Simulation summary

We ran PBE+D3(BJ) on In7GaTeSe7 (P3m1) (+5.4% shear strain between [11-20] and [0001]) (remark: doubtful: the gap is so narrow that the bands may be crossed or inverted) and found that its theoretical bandgap energy is 0.13 eV. We ran GW (G0W0 from PBE) on cubic HfNiSi (#216) (under an applied pressure of 8 GPa) and found that its theoretical bandgap energy is 1.35 eV. When a sheet of SnPt2Se6 is calculated with DFT (PBE), the theoretical bandgap energy is 1.05 eV. We ran HSE06@PBE on rhombohedral C2HgO6Zn (#148) and found that its theoretical bandgap energy is 3.45 eV. We ran DFT (PBEsol) on orthorhombic As2S2Sc2Zr (#47) (biaxial ε∥ = -3%, (010) plane) and found that its theoretical bandgap energy is 0.00 eV. We ran AM05 on tetragonal C2TiV (#123) and found that its theoretical bandgap energy is 0.00 eV. We ran mBJ on tetragonal Al5P4Sb (#82) and found that its theoretical bandgap energy is 2.11 eV. We ran HSE06@PBE on trigonal BeMg3O4 (#156) and found that its theoretical bandgap energy is 5.68 eV. We ran DFT-LDA on Ni2AgSn (Fm-3m) (+3% uniaxial strain along [111]) and found that its theoretical bandgap energy is 0.00 eV. We ran optB86b-vdW on Sc3Y2N5 (I4/mmm) (remark: doubtful: so small a gap may close between the k-points) and found that its theoretical bandgap energy is 0.03 eV. When HgZnS2 (P3m1) is calculated with HSE03, the theoretical bandgap energy is 1.30 eV. We ran HSEsol on germanium (remark: doubtful: the step to a band edge, which was taken from another method's bands, may not hold here) and found that its theoretical bandgap energy is 0.72 eV. We ran DFT (PBEsol) on tetragonal O6Sr2TiZr (#87) (biaxial ε∥ = +0.75%, (100) plane) and found that its theoretical bandgap energy is 2.62 eV. When monoclinic NbP2Ta (#7) (ordered Pc structure with 38% unlike-atom pairs) is calculated with DFT-LDA, the theoretical bandgap energy is 0.00 eV. We ran HSE06@PBE on a freestanding sheet of zirconium nitride chloride and found that its theoretical bandgap energy is 3.16 eV. We ran rev-vdW-DF2 on trigonal Mo2SeTe7Ti2 (#156) (biaxial ε∥ = -1.6%, (0001) plane) and found that its theoretical bandgap energy is 0.00 eV.